Calculated properties

Task: estimate the r2SCAN result for a zirconium substitutional on hafnium (ZrHf) in rhombohedral Ti2Hf2MoC5 (R-3m, no. 166) (1 in 8).
Answer: substitution energy 0.21 eV

Q: What does MACE-MPA-0 (machine-learned potential) give for tetragonal RhPd4Ni4 (I4/mmm, no. 139)?
A: The shear modulus (Hill average) is 72.89 GPa, the Young's modulus (Hill average) is 193.1 GPa, the elastic constant C11 is 291.8 GPa, the elastic constant C12 is 104.2 GPa, the elastic constant C13 is 155.5 GPa and the elastic constant C33 is 234.5 GPa.

Task: estimate the r²SCAN+rVV10 result for the (110) surface of tetragonal Hf2ZrNi (P4/mmm, no. 123) (8.9 Å film).
Answer: density of states within about 0.2 eV of the Fermi level 0.921 states/eV per atom

Task: estimate the HSE06 result for rhombohedral NaLiMgCoF6 (R3, no. 146).
Answer: energy of formation -3.04 eV per atom

Task: estimate the PBEsol result for the (010) surface of monoclinic Na2HgF4 (C2/m, no. 12) (8.5 Å film).
Answer: theoretical smallest direct gap 2.243 eV

Task: estimate the r²SCAN+rVV10 result for a neutral rubidium vacancy defect (VRb) in monoclinic Rb2ThCl2I4 (C2/m, no. 12) (36-atom cell).
Answer: theoretical widest gap near the Fermi level 3.690 eV and theoretical gap between filled and empty levels 0.000 eV

Q: What does r2SCAN give for Hf2ZrSiC4 (P3m1) (remark: doubtful)?
A: The mean electron mass is 0.69 electron masses.

Task: estimate the PBEsol result for a cobalt substitutional on bismuth (CoBi) in rhombohedral Ba2BiTaO6 (R-3, no. 148) (1 in 4) (remark: doubtful).
Answer: substitution energy 1.88 eV